First-principles data

compound, space group, theory, result
SmCoGa₅, "P4/mmm, tetragonal", r2SCAN, average Bader volume per Sm atom 17.5 Å³; average Bader volume per Co atom 14.1 Å³; average Bader volume per Ga atom 18.0 Å³
Ba₄SrAu₂, "Ima2, orthorhombic", r2SCAN, density of states at the Fermi level with spin-orbit coupling 0.75 per eV per atom